Computed values

Crystal, Space group, System, Theory, Calculated HOMO-LUMO energy gap ΔEHL [eV]
HgB2SnO6, R-3, "neutral B vacancy, 40-atom cell", GW (G₀W₀@r²SCAN), 2.023